{"formula": "MgO", "sg": "Fm-3m, No. 225", "case": "Mg-site Ag, charge +1, spin 1, about Oh symmetry, nucleus: Mg with 6 O at 2.06 to 2.11 Å, 4.25 Å from the atom with the most spin, mean of 6 alike", "xc": "HSE", "remark": "the isotropic part lacks core polarization", "isotropic hyperfine constant a(²⁵Mg) [MHz]": -0.84, "axial component b of the ²⁵Mg hyperfine tensor (A∥ = A_iso + 2b) [MHz]": -0.28}